Simulation summary

## PtRhScLi (F$\bar{4}$3m), in the MgScRhPt lattice
PBEsol results
density of states within about 0.2 eV of the Fermi level: 0.338 states/eV per atom
mean Fermi velocity: 7.596 10⁵ m/s
shear modulus (Hill average): 35.40 GPa
Young's modulus (Hill average): 94.42 GPa
elastic constant C11: 123.6 GPa
elastic constant C12: 79.89 GPa

## LiLaPt2Al2 (P-3m1)
HSE06 results
density of states within about 0.2 eV of the Fermi level: 0.597 states/eV per atom

## Lu$_3$SiN (Cmcm)
PBEsol results
density of states within about 0.2 eV of the Fermi level: 0.768 states/eV per atom

## Ni$_2$IrSi$_4$ (R$\bar{3}$m)
SCAN+rVV10 results
density of states within about 0.2 eV of the Fermi level: 0.283 states/eV per atom

## Pd$_6$CoCr (P4/mmm)
HSE06 results
remark: not the ground state
density of states within about 0.2 eV of the Fermi level: 0.585 states/eV per atom
spin polarisation near the Fermi level: -50.75 %
largest spin moment on one atom: 3.597 μB

## Ga$_4$Ba$_3$Ge$_2$ (C2/m), +1.5% (001) biaxial strain, out-of-plane dimension fixed
r²SCAN results
density of states within about 0.2 eV of the Fermi level: 0.386 states/eV per atom
energy relative to the unstrained cell: 3.984 meV/atom
mean in-plane stress, positive in tension: 1.578 GPa

## AuZn (P4/mmm), in the TaAu lattice
PBEsol results
density of states within about 0.2 eV of the Fermi level: 0.308 states/eV per atom
mean Fermi velocity: 11.46 10⁵ m/s
shear modulus (Hill average): 11.74 GPa
Young's modulus (Hill average): 33.53 GPa
elastic constant C11: 126.7 GPa
elastic constant C12: 63.41 GPa

## Ag$_3$Cd (Cmcm)
r2SCAN+D3(BJ) results
density of states within about 0.2 eV of the Fermi level: 0.225 states/eV per atom